{"compound": "monoclinic HfO2", "system": "Lu–Cu defect pair (Lu_{Hf}–Cu_{i}), charge -2, atom: Cu with 4 O at 1.96 to 2.38 Å, 4 Hf at 2.55 to 2.79 Å and 1 Lu at 2.60 Å, part of the defect", "method": "HSE06 ΔSCF on r2SCAN geometries", "remark": "such values missed their lab check, which had only other elements", "Cu 2p core-level shift with respect to Cu_Hf in the -3 charge state [eV]": 2.12}